Computed values

DFT (PBEsol) predicts that SrPd2P2 (I4/mmm) has a coherence length without defects of 1321 nm, a product of λ and the phonons' mean square energy of 174 meV², a London penetration depth without defects of 48 nm and a logarithmic mean energy of the phonons that couple of 14.3 meV.
DFT (PBEsol) gives LaPt$_{3}$Si (P4mm) a coherence length without defects of 419 nm, a product of λ and the phonons' mean square energy of 153 meV², a London penetration depth without defects of 55 nm and a logarithmic mean energy of the phonons that couple of 12.1 meV.